First-principles data

* otherwise H-passivated Si(001)-(2×1) surface, band of the Si-H stretch of SiH2 bonded to C and Cl (2 modes per cell) at the reacting site after the step SiH2Cl2(g) → SiH2Cl* + Cl* (at the two atoms of one dimer (bare Si and bare C)), simulation cell of 2.4 nm²: rev-vdW-DF2 (remark: the product may have lower forms) average length of the stretching bonds 1.500 Å
* SiO₂(101) (α-cristobalite, 4.9 single silanols/nm²), band of the symmetric C-H stretch of CH3 bonded to O (2 modes per cell) at the reacting site after the step O-H* + SiPh(OMe)3 → O-SiPh(OMe)2* + MeOH, simulation cell of 1.6 nm²: r²SCAN+rVV10 (remark: the product may have lower forms) average length of the stretching bonds 1.092 Å, bond-projected interatomic force constant in Cartesian coordinates 30.1 eV/Å²